Relaxed structures from a DFT study of interstitial Mn in GaAlSb2 (P-4m2)

They can include metastable forms and reference structures, such as a clean host or a free molecule. Learned potentials proposed many of the starting structures, and made any amorphous part.

A periodic cell (Al12Ga12MnSb24, charge +3), relaxed in r2SCAN+rVV10 with forces of up to 0.11 eV/Å left:
49
Lattice="-4.3383 -8.6766 -6.1288 4.3383 -8.6766 6.1288 -8.6766 4.3383 6.1288" pbc="T T T"
Al -2.185 -10.926 -3.061
Al -6.509 -6.53 -3.056
Sb -2.156 -8.667 -1.604
Sb -2.163 -13.061 -1.474
Sb -6.547 -8.668 -1.493
Sb -6.527 -4.347 -1.512
Sb -2.187 -4.295 -1.467
Ga -4.339 -8.679 -0.067
Ga -4.372 -4.35 0.012
Ga -8.718 -4.343 -0.041
Sb -4.327 -10.832 1.51
Sb -0.01 -10.848 1.536
Sb -8.717 -6.495 1.534
Sb -4.341 -6.531 1.516
Sb -0.018 -6.527 1.514
Sb -8.682 -2.189 1.523
Sb -4.342 -2.172 1.528
Sb 0 -2.144 1.546
Sb 0.035 -15.187 1.556
Mn -10.833 -4.354 1.65
Al -6.497 -10.802 3.041
Al -6.51 -6.484 3.048
Al -2.18 -10.844 3.058
Al -2.177 -6.525 3.05
Al -6.5 -2.215 3.073
Al -10.818 -2.079 3.063
Al -2.192 -2.138 3.083
Sb -6.527 -13.013 4.56
Sb -6.5 -8.655 4.592
Sb -2.155 -8.682 4.616
Sb 2.182 -8.675 4.633
Sb -6.466 -4.355 4.628
Sb -2.154 -4.339 4.587
Sb -6.526 -0.028 4.593
Ga -8.644 -13.002 6.113
Ga -8.63 -8.671 6.117
Ga -4.34 -8.674 6.096
Ga 0.009 -8.679 6.122
Ga -8.65 -4.356 6.081
Ga -4.293 -4.343 6.124
Ga -0.015 -4.332 6.119
Ga -8.656 -0.001 6.128
Ga -4.392 -0.004 6.118
Sb -4.32 -6.514 7.657
Sb 0.019 -6.509 7.654
Sb -4.335 -2.172 7.66
Al -6.493 -6.494 9.165
Al -2.149 -6.548 9.18
Al -6.512 -2.185 9.156

A periodic cell (Al12Ga12MnSb24, charge +3, atomic moments summing to 3.9 μB), relaxed in r2SCAN+rVV10:
49
Lattice="-4.3383 -8.6766 -6.1288 4.3383 -8.6766 6.1288 -8.6766 4.3383 6.1288" pbc="T T T"
Mn -4.347 -8.665 -3.128
Al -6.52 -6.479 -3.063
Sb -2.205 -13.023 -1.535
Sb -6.552 -8.673 -1.454
Sb -2.127 -8.685 -1.462
Sb -6.491 -4.333 -1.504
Sb -2.21 -4.335 -1.535
Ga -4.334 -13.026 0.018
Ga -8.668 -4.336 -0.017
Ga -4.338 -4.331 0.018
Ga -4.336 -8.685 0.078
Sb -0.009 -15.098 1.455
Sb -4.334 -10.873 1.549
Sb -8.671 -6.484 1.528
Sb -4.336 -6.493 1.542
Sb -8.674 -2.183 1.518
Sb -4.335 -2.156 1.525
Sb -0.014 -2.248 1.464
Sb -0.006 -10.845 1.558
Sb -0.012 -6.513 1.557
Al -10.84 -6.525 3.046
Al -10.835 -2.162 3.046
Al -6.508 -2.178 3.045
Al -6.51 -10.848 3.062
Al -2.176 -10.841 3.081
Al -6.507 -6.517 3.061
Al -2.183 -6.514 3.082
Al -2.19 -2.196 3.073
Sb -6.495 -13.012 4.61
Sb -6.465 -8.683 4.6
Sb -2.169 -8.679 4.624
Sb 2.15 -8.68 4.603
Sb -6.477 -4.342 4.586
Sb -2.151 -4.348 4.627
Sb -6.499 0.009 4.564
Ga -8.67 -8.531 6.002
Ga -8.681 -0.139 6.013
Ga -4.323 -8.676 6.142
Ga -0.003 -8.676 6.122
Ga -4.326 -4.35 6.117
Ga -8.554 -4.338 6.181
Ga -4.45 -0.008 6.204
Sb -4.33 -6.505 7.649
Sb 0.006 -6.523 7.659
Sb -4.33 -2.2 7.659
Al -6.484 -6.503 9.177
Al -2.169 -6.483 9.172
Al -6.493 -2.176 9.18
Ga -4.344 -4.338 12.191

A periodic cell (Al12Ga12MnSb24, charge +1, atomic moments summing to 3.8 μB), relaxed in r2SCAN+rVV10 with forces of up to 0.12 eV/Å left:
49
Lattice="-4.3383 -8.6766 -6.1288 4.3383 -8.6766 6.1288 -8.6766 4.3383 6.1288" pbc="T T T"
Al -6.507 -6.549 -3.063
Al -2.192 -10.958 -3.001
Al -2.147 -6.441 -3.004
Sb -2.15 -8.695 -1.567
Sb -6.475 -4.356 -1.558
Sb -2.163 -13.096 -1.479
Sb -6.523 -8.688 -1.514
Sb -2.181 -4.308 -1.478
Ga -8.669 -4.345 -0.114
Ga -4.333 -8.702 -0.024
Ga -4.357 -4.366 0.036
Sb 0.025 -15.192 1.535
Sb -4.317 -10.862 1.493
Sb 0.014 -10.87 1.52
Sb -8.716 -6.514 1.505
Sb -4.341 -6.547 1.513
Sb 0 -6.537 1.521
Mn -10.877 -4.366 1.458
Sb -8.692 -2.188 1.501
Sb -4.343 -2.184 1.519
Sb -0.018 -2.228 1.565
Al -2.163 -10.853 3.046
Al -6.498 -10.814 2.998
Al -6.519 -6.503 3.046
Al -2.172 -6.531 3.059
Al -6.514 -2.207 3.061
Al -2.2 -2.18 3.1
Sb -6.504 -13.021 4.458
Sb -6.514 -8.683 4.56
Sb -2.15 -8.7 4.588
Sb 2.187 -8.704 4.599
Sb -6.497 -4.359 4.597
Sb -2.169 -4.366 4.593
Sb -6.527 -0.026 4.569
Ga -8.639 -8.69 6.125
Ga -4.344 -8.695 6.077
Ga 0.012 -8.702 6.123
Ga -8.653 -4.362 6.124
Ga -4.329 -4.363 6.121
Ga -0.02 -4.368 6.135
Ga -8.658 -0.031 6.132
Ga -4.377 -0.02 6.105
Ga -8.649 4.288 6.08
Sb -4.34 -6.545 7.617
Sb 0.019 -6.542 7.636
Sb -4.347 -2.186 7.625
Al -2.169 -6.566 9.142
Al -6.485 -6.525 9.178
Al -6.497 -2.202 9.181

A periodic cell (Al12Ga12MnSb24, charge -1, atomic moments summing to 2.8 μB), relaxed in r2SCAN+rVV10 with forces of up to 0.13 eV/Å left:
49
Lattice="-4.3383 -8.6766 -6.1288 4.3383 -8.6766 6.1288 -8.6766 4.3383 6.1288" pbc="T T T"
Al -2.184 -10.832 -3.065
Al -6.509 -6.505 -3.056
Al -2.171 -6.486 -3.06
Sb -2.181 -12.992 -1.522
Sb -6.491 -8.682 -1.546
Sb -2.145 -8.664 -1.524
Sb -6.518 -4.344 -1.504
Sb -2.182 -4.341 -1.51
Ga -4.333 -13.014 0.027
Ga 0.001 -12.975 0.003
Ga -4.324 -8.675 -0.005
Ga -12.97 -4.334 0.026
Ga -8.686 -4.347 0.001
Ga -4.341 -4.348 0.034
Mn -10.799 -4.41 1.415
Sb -0.009 -15.128 1.523
Sb -4.34 -10.831 1.528
Sb 0 -10.83 1.546
Sb -8.706 -6.585 1.527
Sb -4.352 -6.519 1.543
Sb 0.015 -6.506 1.535
Sb -4.346 -2.169 1.53
Sb -0.018 -2.217 1.52
Sb -8.694 -2.125 1.519
Al -6.516 -10.832 3.047
Al 2.181 -10.852 3.079
Al -2.179 -10.843 3.082
Al -6.538 -6.498 3.065
Al -2.162 -6.502 3.066
Al -6.528 -2.174 3.067
Al -2.165 -2.179 3.072
Sb -6.519 -13.023 4.51
Sb -6.523 -8.673 4.584
Sb -2.149 -8.67 4.605
Sb 2.217 -8.675 4.614
Sb -6.501 -4.338 4.602
Sb -2.163 -4.34 4.613
Sb -6.51 -0.007 4.587
Ga -4.347 -8.678 6.095
Ga 0.032 -8.683 6.13
Ga -4.329 -4.352 6.143
Ga -8.667 -0.019 6.129
Ga -4.335 -0.026 6.101
Ga -8.649 -4.328 6.153
Sb -4.353 -6.533 7.63
Sb -4.346 -2.179 7.636
Sb 0 -6.526 7.654
Al -2.181 -6.535 9.165
Al -6.492 -2.154 9.207

A periodic cell (Al12Ga12MnSb24, charge -3, atomic moments summing to 2.4 μB), relaxed in r2SCAN+rVV10 with forces of up to 0.30 eV/Å left:
49
Lattice="-4.3383 -8.6766 -6.1288 4.3383 -8.6766 6.1288 -8.6766 4.3383 6.1288" pbc="T T T"
Ga -4.246 -8.515 -5.929
Al -2.189 -10.662 -3.017
Al -6.533 -6.379 -2.987
Sb -2.253 -4.607 -1.748
Sb -6.422 -8.621 -1.561
Sb -2.16 -12.938 -1.548
Sb -2.158 -8.613 -1.352
Sb -6.621 -4.271 -1.372
Ga -0.158 -4.398 -0.14
Ga -4.277 -4.267 -0.075
Ga -4.319 -12.966 0.013
Ga -0.023 -12.914 0.027
Ga -8.582 -8.719 -0.008
Ga -4.33 -8.605 0.112
Ga 0.013 -8.623 0.13
Ga -8.805 -4.109 0.243
Mn -10.865 -5.398 0.762
Sb -8.649 -6.594 1.516
Sb -0.044 -2.342 1.497
Sb -4.323 -2.141 1.528
Sb -4.357 -10.809 1.581
Sb 0.01 -10.798 1.592
Sb -4.364 -6.391 1.572
Sb 0.025 -6.442 1.561
Sb -0.003 -14.963 1.67
Sb -8.702 -1.902 1.701
Al -10.847 -3.49 2.216
Al -6.537 -10.789 3.093
Al -2.178 -10.838 3.131
Al -2.162 -6.451 3.08
Al 2.177 -6.505 3.135
Al -6.533 -6.409 3.107
Al -6.472 -2.067 3.105
Al -2.138 -2.104 3.057
Al 2.174 -10.921 3.177
Sb -6.46 -13.016 4.442
Sb 2.293 -8.697 4.645
Sb -6.519 -8.611 4.608
Sb -2.121 -8.626 4.614
Sb -2.178 -4.276 4.626
Sb -6.543 -4.25 4.644
Sb -6.482 0.073 4.66
Ga -4.32 -8.599 6.114
Ga 0.1 -8.65 6.127
Ga -4.355 -4.313 6.162
Sb -4.379 -6.47 7.648
Sb 0.026 -6.48 7.645
Sb -4.353 -2.175 7.675
Al -2.17 -6.521 9.128

A periodic cell (Al12Ga12MnSb24, charge -3, atomic moments summing to 3.5 μB), relaxed in r2SCAN+rVV10 with forces of up to 0.10 eV/Å left:
49
Lattice="-4.3383 -8.6766 -6.1288 4.3383 -8.6766 6.1288 -8.6766 4.3383 6.1288" pbc="T T T"
Sb -4.365 -6.886 -4.562
Al -6.476 -6.698 -2.906
Al -2.93 -10.644 -2.84
Mn -4.511 -8.636 -2.327
Sb -2.268 -4.36 -1.756
Sb -2.191 -12.898 -1.565
Sb -2.021 -8.453 -1.452
Sb -6.495 -4.414 -1.508
Sb -6.999 -8.829 -1.412
Ga -0.013 -13.228 0.028
Ga -4.287 -4.343 0.002
Ga -4.502 -8.681 0.08
Ga -8.662 -4.35 0.066
Ga -8.876 -8.414 0.369
Sb 0.07 -2.438 1.007
Sb -0.02 -6.473 1.446
Sb -8.541 -2.081 1.444
Sb -0.01 -10.953 1.47
Sb -4.308 -10.876 1.52
Sb -4.425 -6.504 1.569
Sb -4.034 -2.237 1.592
Sb -9.034 -6.266 1.882
Al -10.762 -2.195 2.92
Al -6.472 -10.802 3.045
Al -2.176 -6.479 3.039
Al -6.313 -2.185 2.974
Al -1.56 -1.998 3.032
Al -2.147 -10.89 3.084
Al -6.632 -6.448 3.081
Al 2.1 -6.404 3.061
Sb -6.425 -13 4.518
Sb 2.117 -8.645 4.5
Sb -2.057 -4.247 4.498
Sb -6.407 -0.052 4.529
Sb -2.076 -8.672 4.568
Sb -6.497 -8.643 4.58
Sb -6.466 -4.294 4.618
Ga -8.706 -0.241 5.716
Ga -4.279 -8.598 6.046
Ga 0.029 -4.402 6.13
Ga -4.229 -4.198 6.056
Ga 0.063 -8.767 6.189
Ga -8.59 -4.373 6.225
Sb -4.263 -6.415 7.574
Sb 0.096 -6.562 7.658
Sb -4.372 -2.119 7.717
Al -6.485 -6.459 9.084
Al -2.101 -6.527 9.154
Ga -4.326 -4.484 12.029

A periodic cell (Al12Ga12MnSb24, charge -2, atomic moments summing to 2.8 μB), relaxed in r2SCAN+rVV10 with forces of up to 0.29 eV/Å left:
49
Lattice="-4.3383 -8.6766 -6.1288 4.3383 -8.6766 6.1288 -8.6766 4.3383 6.1288" pbc="T T T"
Ga -4.255 -8.493 -5.943
Al -2.191 -10.71 -3.034
Al -6.541 -6.391 -2.973
Sb -2.253 -4.604 -1.718
Sb -2.166 -12.966 -1.545
Sb -6.466 -8.626 -1.52
Sb -2.174 -8.635 -1.388
Sb -6.596 -4.27 -1.379
Ga -0.163 -4.398 -0.123
Ga -4.316 -12.971 0.017
Ga -0.032 -12.902 0.03
Ga -4.271 -4.263 -0.046
Ga -4.341 -8.597 0.091
Ga 0 -8.625 0.107
Ga -8.768 -4.123 0.217
Mn -10.854 -5.44 0.707
Sb -8.616 -6.594 1.539
Sb -0.062 -2.318 1.481
Sb -4.319 -2.125 1.538
Sb -4.336 -10.798 1.559
Sb 0.024 -10.79 1.595
Sb -4.347 -6.405 1.573
Sb 0.024 -6.442 1.555
Sb -0.02 -14.96 1.664
Sb -8.699 -1.908 1.683
Al -10.858 -3.476 2.171
Al -6.514 -10.758 3.078
Al -2.17 -10.836 3.125
Al -2.153 -6.454 3.087
Al 2.174 -6.516 3.129
Al -6.501 -6.416 3.131
Al -6.476 -2.071 3.101
Al -2.147 -2.109 3.08
Al 2.18 -10.928 3.192
Sb -6.468 -12.99 4.451
Sb -6.513 -8.611 4.64
Sb -2.127 -8.629 4.62
Sb -2.168 -4.283 4.634
Sb -6.536 -4.247 4.649
Sb 2.282 -8.697 4.655
Sb -6.508 0.076 4.652
Ga -4.313 -8.585 6.126
Ga 0.084 -8.648 6.125
Ga -4.303 -0.035 6.13
Ga -4.345 -4.309 6.161
Sb 0.032 -6.483 7.646
Sb -4.378 -6.463 7.662
Sb -4.348 -2.165 7.676
Al -2.164 -6.505 9.128

A periodic cell (Al12Ga12MnSb24, atomic moments summing to 3.3 μB), relaxed in r2SCAN+rVV10:
49
Lattice="-4.3383 -8.6766 -6.1288 4.3383 -8.6766 6.1288 -8.6766 4.3383 6.1288" pbc="T T T"
Al -6.521 -6.531 -3.055
Al -2.186 -10.985 -3.014
Sb -2.147 -8.71 -1.611
Sb -2.165 -13.102 -1.47
Sb -6.518 -8.691 -1.524
Sb -6.513 -4.357 -1.521
Sb -2.176 -4.366 -1.494
Ga -4.315 -8.703 -0.044
Ga -12.974 -4.357 0.01
Ga -4.348 -4.37 0.025
Ga -8.697 -4.307 -0.045
Mn -10.855 -4.391 1.427
Sb -0.007 -15.153 1.535
Sb -4.323 -10.851 1.5
Sb 0.01 -10.846 1.522
Sb -4.344 -6.551 1.509
Sb -8.733 -6.533 1.504
Sb 0.009 -6.542 1.515
Sb -4.333 -2.187 1.515
Sb -8.662 -2.115 1.499
Sb 0.004 -2.228 1.555
Al -6.504 -10.837 3.014
Al -6.533 -6.509 3.03
Al -2.166 -6.526 3.05
Al -10.821 -2.133 3.035
Al -2.168 -10.863 3.059
Al -6.503 -2.195 3.06
Al -2.177 -2.183 3.081
Sb -6.517 -13.034 4.472
Sb -6.521 -8.684 4.554
Sb -2.147 -8.693 4.584
Sb 2.211 -8.727 4.619
Sb -6.493 -4.361 4.584
Sb -2.166 -4.362 4.592
Sb -6.517 -0.027 4.577
Ga -8.638 -8.667 6.139
Ga -4.348 -8.668 6.065
Ga 0.019 -8.702 6.121
Ga -8.663 -4.353 6.105
Ga -4.328 -4.356 6.126
Ga -8.658 -0.033 6.135
Ga -4.368 -0.024 6.113
Ga -0.019 -4.369 6.15
Sb -4.352 -6.536 7.616
Sb -0.002 -6.547 7.647
Sb -4.349 -2.188 7.629
Al -6.49 -6.553 9.195
Al -2.186 -6.563 9.152
Al -6.497 -2.221 9.197

A periodic cell (Al12Ga12MnSb24, atomic moments summing to 4.3 μB), relaxed in r2SCAN+rVV10 with forces of up to 0.10 eV/Å left:
49
Lattice="-4.3383 -8.6766 -6.1288 4.3383 -8.6766 6.1288 -8.6766 4.3383 6.1288" pbc="T T T"
Al -6.492 -6.55 -3.076
Al -2.21 -10.927 -3.031
Al -2.181 -6.445 -3.015
Sb -2.154 -8.686 -1.565
Sb -6.435 -4.351 -1.594
Sb -2.185 -13.08 -1.494
Sb -6.494 -8.693 -1.522
Sb -2.187 -4.299 -1.485
Ga -8.614 -4.351 -0.109
Ga -4.308 -8.71 0
Ga -4.352 -4.362 0.036
Sb 0.011 -15.186 1.509
Sb -4.33 -10.877 1.511
Sb 0.021 -10.855 1.486
Sb -8.718 -6.51 1.498
Sb -4.348 -6.539 1.519
Sb -0.002 -6.524 1.518
Mn -10.875 -4.36 1.475
Sb -8.71 -2.2 1.505
Sb -4.353 -2.186 1.522
Sb -0.048 -2.262 1.556
Al -6.507 -10.83 3.018
Al -2.143 -10.849 3.022
Al -6.528 -6.508 3.048
Al -2.172 -6.524 3.058
Al -6.528 -2.195 3.054
Al -2.206 -2.195 3.102
Sb -6.477 -13.023 4.494
Sb -6.513 -8.684 4.569
Sb -2.138 -8.703 4.576
Sb 2.199 -8.703 4.589
Sb -6.499 -4.353 4.587
Sb -2.176 -4.371 4.614
Sb -6.523 -0.023 4.575
Ga -8.662 -8.686 6.114
Ga -4.325 -8.709 6.09
Ga 0.029 -8.706 6.116
Ga -4.343 -4.365 6.132
Ga -8.655 -4.344 6.117
Ga -8.667 -0.037 6.123
Ga -4.349 -0.022 6.103
Ga -8.637 4.269 6.111
Ga -0.022 -4.381 6.155
Sb -4.349 -6.547 7.622
Sb -4.351 -2.188 7.632
Sb 0.01 -6.553 7.65
Al -2.176 -6.552 9.154
Al -6.503 -6.519 9.178
Al -6.506 -2.196 9.189

A periodic cell (Al12Ga12MnSb24, charge +2, atomic moments summing to 4.5 μB), relaxed in r2SCAN+rVV10:
49
Lattice="-4.3383 -8.6766 -6.1288 4.3383 -8.6766 6.1288 -8.6766 4.3383 6.1288" pbc="T T T"
Al -6.517 -6.539 -3.057
Al -2.159 -10.949 -2.978
Al -2.152 -6.408 -2.982
Sb -6.439 -4.337 -1.572
Sb -2.17 -13.088 -1.465
Sb -6.527 -8.672 -1.508
Sb -2.165 -8.678 -1.527
Sb -2.17 -4.266 -1.472
Ga -8.598 -4.352 -0.089
Ga -4.369 -8.684 0.006
Ga -4.343 -4.345 0.047
Sb 0.019 -15.18 1.53
Sb -4.329 -10.85 1.512
Sb 0.001 -10.84 1.523
Sb -8.687 -6.522 1.51
Sb -4.335 -6.525 1.52
Sb -0.011 -6.513 1.524
Mn -10.837 -4.337 1.536
Sb -8.678 -2.176 1.506
Sb -4.335 -2.164 1.522
Sb 0.01 -2.163 1.536
Al -6.505 -10.811 3.039
Al -2.171 -10.822 3.052
Al -6.5 -6.49 3.063
Al -2.175 -6.514 3.071
Al -6.496 -2.199 3.074
Al -2.186 -2.151 3.092
Sb -6.51 -13.012 4.555
Sb -6.511 -8.665 4.58
Sb -2.174 -8.68 4.604
Sb 2.108 -8.675 4.581
Sb -6.488 -4.346 4.605
Sb -2.162 -4.34 4.584
Sb -6.521 -0.019 4.584
Ga -8.638 -8.655 6.131
Ga -4.353 -8.661 6.1
Ga 4.266 -8.672 6.056
Ga -8.637 -4.336 6.126
Ga -4.318 -4.347 6.12
Ga -0.033 -4.339 6.14
Ga -8.647 -0.016 6.135
Ga -4.374 -0.034 6.115
Ga -0.032 -8.672 6.153
Sb -4.325 -6.512 7.641
Sb -4.339 -2.187 7.644
Sb 0.007 -6.501 7.651
Al -6.492 -6.499 9.168
Al -2.165 -6.542 9.182
Al -6.505 -2.174 9.17

A periodic cell (Al12Ga12MnSb24, charge +2, atomic moments summing to 4.5 μB), relaxed in r2SCAN+rVV10 with forces of up to 0.25 eV/Å left:
49
Lattice="-4.3383 -8.6766 -6.1288 4.3383 -8.6766 6.1288 -8.6766 4.3383 6.1288" pbc="T T T"
Al -2.182 -10.775 -3.059
Al -6.513 -6.538 -2.98
Al -2.176 -6.454 -3.038
Sb -2.192 -12.976 -1.542
Sb -6.522 -8.692 -1.462
Sb -2.184 -8.628 -1.519
Sb -6.524 -4.308 -1.494
Sb -2.164 -4.314 -1.491
Ga -8.71 -8.636 0.032
Ga -4.321 -8.612 0.017
Ga -0.036 -8.625 0.012
Ga -8.721 -4.314 0.035
Ga -4.32 -4.302 0.021
Ga 0.012 -4.308 0.019
Ga -0.047 -0.003 0.011
Mn -2.181 -12.837 1.435
Sb -0.021 -15.17 1.537
Sb -4.338 -10.804 1.548
Sb -0.014 -10.825 1.537
Sb -8.684 -6.478 1.543
Sb -4.351 -6.465 1.548
Sb 0.003 -6.47 1.541
Sb -8.69 -2.152 1.545
Sb -0.016 -2.151 1.545
Sb -4.375 -2.141 1.545
Al -6.532 -10.85 3.097
Al 2.171 -10.846 3.107
Al -2.168 -6.463 3.06
Al 2.167 -6.508 3.079
Al -6.523 -6.443 3.078
Al -6.534 -2.14 3.101
Al -2.192 -2.125 3.058
Al -2.17 -10.728 3.201
Sb -6.539 -12.982 4.647
Sb 2.145 -8.661 4.609
Sb -6.446 -8.64 4.573
Sb -6.537 -4.306 4.636
Sb -2.261 -4.292 4.59
Sb -6.51 0.033 4.614
Sb -2.178 -8.566 4.68
Ga -8.589 -8.68 6.066
Ga -0.122 -4.316 6.081
Ga -4.351 -8.651 6.197
Ga 0.018 -8.653 6.163
Ga -4.39 -4.302 6.177
Sb -4.352 -6.47 7.676
Sb -0.011 -6.467 7.691
Sb -4.341 -2.127 7.67
Al -2.202 -6.46 9.245

A periodic cell (Al12Ga12MnSb24, charge +2, atomic moments summing to 4.5 μB), relaxed in r2SCAN+rVV10 with forces of up to 0.29 eV/Å left:
49
Lattice="-4.3383 -8.6766 -6.1288 4.3383 -8.6766 6.1288 -8.6766 4.3383 6.1288" pbc="T T T"
Al -2.237 -10.851 -3.068
Al -6.57 -6.547 -3.091
Al -2.241 -6.522 -3.068
Sb -2.205 -4.354 -1.55
Sb -2.213 -13.017 -1.541
Sb -6.535 -8.7 -1.539
Sb -2.205 -8.69 -1.543
Sb -6.537 -4.359 -1.546
Ga -0.059 -13.058 -0.017
Ga -4.367 -8.657 -0.015
Ga -0.042 -8.662 -0.029
Ga -0.052 -4.361 -0.008
Ga -4.349 -4.334 -0.004
Ga -8.719 -4.473 0.083
Sb 0.037 -10.862 1.442
Sb -0.054 -15.19 1.517
Sb -4.371 -10.858 1.504
Sb -4.378 -6.506 1.497
Sb -0.046 -6.524 1.505
Sb -8.718 -2.197 1.528
Sb -4.355 -2.187 1.513
Sb -0.03 -2.186 1.485
Sb -8.722 -6.62 1.551
Al -2.098 -10.856 2.965
Al -6.642 -10.809 2.967
Al -6.52 -6.485 3.044
Al -2.215 -6.508 3.032
Al -6.512 -2.163 3.046
Al -2.181 -2.182 3.044
Al 2.144 -10.869 3.059
Al 2.103 -6.509 3.061
Sb -6.56 -13.003 4.583
Mn -4.369 -11.036 4.567
Sb -6.552 -8.677 4.579
Sb -2.197 -8.705 4.569
Sb 2.141 -8.688 4.563
Sb -2.188 -4.351 4.581
Sb -6.555 -4.329 4.579
Sb -6.573 0.006 4.578
Ga -4.371 -8.653 6.145
Ga -0.011 -8.731 6.111
Ga 4.268 -8.672 6.141
Ga -4.368 -4.373 6.068
Ga -0.037 -4.383 6.122
Ga -4.386 -0.045 6.064
Sb -0.036 -6.551 7.611
Sb -4.366 -6.499 7.642
Sb -4.45 -2.206 7.585
Al -2.179 -6.517 9.159

A periodic cell (Al12Ga12MnSb24, charge +1, atomic moments summing to 3.8 μB), relaxed in r2SCAN+rVV10:
49
Lattice="-4.3383 -8.6766 -6.1288 4.3383 -8.6766 6.1288 -8.6766 4.3383 6.1288" pbc="T T T"
Al -2.167 -6.564 -3.058
Al -6.512 -6.494 -3.082
Sb -2.228 -13.013 -1.568
Sb -6.503 -8.673 -1.567
Sb -2.162 -4.338 -1.578
Sb -2.171 -8.707 -1.52
Sb -6.516 -4.339 -1.544
Ga -0.112 -12.998 -0.04
Ga -4.355 -8.669 -0.019
Ga -8.691 -4.38 -0.028
Ga -4.346 -4.345 -0.036
Sb 0.006 -15.198 1.488
Sb -4.342 -10.836 1.495
Sb -0.004 -10.806 1.501
Sb -8.676 -6.525 1.504
Sb -4.336 -6.505 1.491
Sb -0.004 -6.484 1.5
Sb -8.686 -2.206 1.485
Sb -4.34 -2.18 1.482
Sb -0.011 -2.185 1.498
Al -6.507 -10.882 3.037
Al -2.185 -10.869 3.042
Al -10.851 -6.503 3.028
Al -6.504 -6.477 3.035
Al -2.176 -6.482 3.034
Al -6.507 -2.151 3.029
Al -2.181 -2.168 3.039
Sb -6.509 -8.683 4.538
Sb -2.118 -8.675 4.541
Sb -6.504 -13.039 4.568
Sb 2.182 -8.656 4.594
Sb -6.519 -4.318 4.564
Sb -2.184 -4.329 4.58
Sb -6.493 -0.003 4.576
Ga -4.227 -8.67 6.084
Ga 0.016 -8.681 6.119
Ga -8.66 -4.299 6.107
Ga -4.359 -4.297 6.087
Ga -0.036 -4.333 6.123
Ga -8.657 0.005 6.094
Ga -4.323 0.003 6.1
Ga -8.653 4.309 6.103
Mn -6.497 -8.677 7.335
Sb -4.325 -6.463 7.61
Sb 0.006 -6.508 7.618
Sb -4.334 -2.154 7.625
Al -6.496 -6.461 9.174
Al -2.155 -6.529 9.17
Al -6.503 -2.172 9.159

A periodic cell (Al12Ga12MnSb24, charge +1, atomic moments summing to 3.8 μB), relaxed in r2SCAN+rVV10 with forces of up to 0.15 eV/Å left:
49
Lattice="-4.3383 -8.6766 -6.1288 4.3383 -8.6766 6.1288 -8.6766 4.3383 6.1288" pbc="T T T"
Ga -4.341 -8.665 -6.114
Al -6.517 -6.489 -3.085
Al -2.213 -6.502 -3.034
Sb -2.157 -13.003 -1.553
Sb -6.499 -4.295 -1.556
Sb -6.488 -8.652 -1.536
Sb -2.162 -8.679 -1.532
Sb -2.168 -4.323 -1.531
Ga -4.323 -13.017 -0.015
Ga -4.321 -8.664 0.004
Ga -4.327 -4.296 0.001
Ga -8.71 -4.358 0.079
Sb 0.085 -10.848 1.441
Sb -0.003 -15.175 1.518
Sb -4.325 -10.848 1.532
Sb -8.665 -6.543 1.516
Sb -4.332 -6.483 1.49
Sb 0.013 -6.498 1.503
Sb 0.011 -2.168 1.504
Sb -4.318 -2.146 1.519
Sb -8.689 -2.169 1.618
Al -6.574 -10.864 2.991
Al -2.053 -10.793 2.965
Al -6.477 -6.493 3.039
Al -2.164 -6.466 3.022
Al -10.845 -6.494 3.05
Al -6.465 -2.148 3.07
Al -2.146 -2.143 3.056
Sb -2.13 -8.653 4.549
Sb -6.53 -13.014 4.569
Mn -4.251 -10.961 4.609
Sb -6.495 -8.694 4.557
Sb 2.193 -8.675 4.576
Sb -6.493 -4.333 4.574
Sb -2.15 -4.318 4.584
Sb -6.508 0.025 4.581
Ga -8.667 -8.705 6.1
Ga -4.311 -8.715 6.141
Ga 0.025 -8.685 6.113
Ga -4.325 -4.361 6.09
Ga -8.658 -4.31 6.099
Ga -8.669 0.005 6.118
Ga -4.334 -0.002 6.08
Sb -4.321 -6.525 7.612
Sb 0.015 -6.509 7.615
Sb -4.38 -2.18 7.588
Al -2.147 -6.509 9.145
Al -6.477 -6.512 9.18
Al -6.51 -2.163 9.185

A periodic cell (Al12Ga12MnSb24, atomic moments summing to 3.3 μB), relaxed in r2SCAN+rVV10 with forces of up to 0.23 eV/Å left:
49
Lattice="-4.3383 -8.6766 -6.1288 4.3383 -8.6766 6.1288 -8.6766 4.3383 6.1288" pbc="T T T"
Al -6.519 -6.55 -3.092
Al -2.211 -6.526 -3.075
Sb -2.164 -13.014 -1.562
Sb -2.177 -8.694 -1.559
Sb -6.471 -4.38 -1.58
Sb -2.167 -4.352 -1.557
Sb -6.484 -8.704 -1.548
Ga -4.319 -8.702 0.004
Ga -8.683 -4.319 -0.02
Ga -4.325 -4.339 -0.019
Sb -0.018 -15.21 1.492
Sb 0.004 -10.87 1.466
Sb -8.665 -6.493 1.476
Sb -4.331 -6.511 1.488
Sb 0.006 -6.508 1.467
Sb -4.329 -2.178 1.494
Sb 0.005 -2.193 1.484
Sb -4.352 -10.867 1.558
Sb -8.705 -2.15 1.565
Al -6.591 -10.881 3.025
Al -10.84 -6.509 3.023
Al -6.49 -6.506 3.027
Al -2.158 -6.468 3.007
Al -6.492 -2.177 3.037
Al -2.156 -2.181 3.038
Al -2.12 -10.866 3.06
Sb -6.504 -8.7 4.544
Sb 2.176 -8.698 4.548
Sb -2.106 -8.645 4.495
Sb -6.493 0.001 4.55
Sb -6.546 -13.037 4.552
Mn -4.247 -10.802 4.59
Sb -6.501 -4.346 4.567
Sb -2.155 -4.332 4.579
Ga -8.668 -8.713 6.099
Ga -4.286 -8.674 6.094
Ga 0.01 -8.707 6.088
Ga 4.32 -8.698 6.113
Ga -8.678 -4.348 6.088
Ga -4.332 -4.336 6.09
Ga 0.012 -4.345 6.118
Ga -8.658 -0.008 6.078
Ga -4.327 0.027 6.074
Sb -4.327 -6.513 7.592
Sb 0.015 -6.536 7.599
Sb -4.378 -2.152 7.587
Al -6.507 -6.538 9.145
Al -2.149 -6.521 9.133
Al -6.525 -2.172 9.166
